Calculations on SnPb in I4̄m2, No. 119 with MACE-MPA-0 (machine-learned potential) yield a V/N of 30.8 Å^3/atom.